## CoFeB2 [Amm2]
HSE results
computed band gap: 0.00 eV

## BaBeSiO4 [Cm]
DD-PBE0 results
computed band gap: 7.85 eV